Calculated properties

We ran optB88-vdW//rev-vdW-DF2 on a layer of adsorbed SiH₃ on Si-terminated hexagonal MoSi₂(101̄1) (1.07 nm² cell) (remark: not checked against measurements; the surface itself rearranges; at best metastable in rev-vdW-DF2) and found that its mean formation energy per adsorbate (7.5 per nm², against SiH4(g) and H2(g)) is -0.26 eV and its mean formation energy per adsorbate (8.4 per nm², against SiH4(g) and H2(g)) is -0.21 eV.